Simulation summary

Calculations on Li₁₂Na₂KCsSi₄O₁₆ [I4/m, No. 87] with r2SCAN yield a total magnetic moment per atom of 0.0 μ_B/atom.